a free-standing (100) film of 6 cation layers cut from polar orthorhombic (Pca21) ZrO2, polar axis c, 1×2 cell, bare, doped with 1 Sn for Zr per 51 Å² cell, dopants in the outermost cation layer by LDA on r2SCAN+rVV10 geometries (remark: not checked against measurements; the doped film is only metastable) => solution energy (taking up rutile SnO2 and giving off monoclinic ZrO2) -0.074 eV per Sn, change in vacuum-level offset upon doping (face nearer the dopants minus far face) -0.10 eV